Compound & Space group & Case & Functional & Calculated bandgap energy [eV] \\
\hline
PbMgNaCs & Ama2 & +0.75% uniaxial strain along [001] & DFT-HSE06 & 0.00 \\
AgRbC$_2$ & P4$_2$/mmc & on the lattice of CsAgC2 & DFT-HSE06 & 3.93 \\
MgCu2SiSe4 & Pmn21 & +1.5% biaxial strain in the (010) plane & DFT-HSE06 & 2.05 \\
Ag$_2$Rh$_4$Sc$_2$B & I4/mmm & on the lattice of Sc2Rh4Cu2B & r²SCAN+SOC & 0.00 \\
La6HfSc2 & C2/m & - & DFT-PBEsol & 0.00 \\
Al$_4$Ru$_5$Ta & P4/mmm & - & DFT-r2SCAN & 0.00 \\
ZrAg$_2$MgSe$_4$ & I$\bar{4}$ & +1.2% biaxial strain in the (001) plane & DFT-r2SCAN & 1.94 \\
C$_2$H$_6$Cd & P2$_1$/c & at 0.5 GPa & mTASK & 5.97 \\